DFT results

Sn(SeO3)2 (P21/c), start: r²SCAN
functional: G0W0@r²SCAN
lowest direct QP gap from one-shot GW starting from r2SCAN: 6.32 eV
minimum direct gap minus fundamental gap from G0W0 on top of r2SCAN: 0.27 eV